Computed values

r2SCAN run on Cu (copper) [Fm-3m], brittle cleavage along a (111) sheet of W solutes occupying Cu lattice sites, 1 W per 4 primitive in-plane unit cells (planar density 4.52 × 10¹⁴ cm⁻²), electrically neutral cell, fracture plane between layers initially 2.06 Å apart (remark: not checked against measurements) finished: relaxed cleavage energy (sum over both faces) = 3.39 J/m2
r²SCAN+rVV10 on r²SCAN geometries run on Ru [Fm-3m], cleavage on the (100) plane, cut between atomic planes 1.89 Å apart (remark: not checked against measurements; r2SCAN probably overstates the clean faces' magnetism) finished: relaxed work of separation W_sep in the 1×1 surface cell (both surfaces combined) = 7.30 J/m2, unrelaxed cleavage energy (total for both faces) = 7.60 J/m2, rigid-block cohesive strength estimated at the separation of maximum traction in r2SCAN = 45.9 GPa